Calculated properties

[transition-state theory on rev-vdW-DF2//r²SCAN+rVV10] W(110) (clean surface), reaction [C6H6N]* + Ta(NMe2)5 → NMe2* + [C6H6N]Ta(NMe2)4* (Ta(NMe2)5 = pentakis(dimethylamido)tantalum) at a full inhibitor layer of aniline (bound by aniline → C6H6N* + ½ H2; 2.7 per nm²), less one molecule per cell,, 1.48 nm² supercell, gas pressure 10 Pa (remark: not checked against measurements; from a constrained structure, not a true saddle; with estimated vibrations): log10 of the net rate per site in s⁻¹, ignoring competing reactions (150 °C) = -18.2, log10 of the net rate per site in s⁻¹, ignoring competing reactions (250 °C) = -15.9, log10 of the net rate per site in s⁻¹, ignoring competing reactions (350 °C) = -14.3